{"compound": "BaSrH3NSe6", "space_group": "P-62c", "method": "vdW-DF-cx", "remark": "doubtful: it includes the strain energy of another functional's geometry", "mixing energy relative to Ba2H3NSe6 and Sr2H3NSe6 in the P-62m structure [meV atom⁻¹]": 5.239}
{"compound": "Ba3SrH6N2Se12", "space_group": "P-6", "method": "r²SCAN", "remark": "doubtful: the cell and its end members may not have kept one structure", "mixing energy relative to Ba2H3NSe6 and Sr2H3NSe6 in the P-62m structure [meV atom⁻¹]": 1.976}